Ba3SnO5 [#140] by hybrid DFT (HSE06) -> theoretical smallest valence-to-conduction band separation at the same k-point 2.90 eV, theoretical SOC-corrected band gap 2.88 eV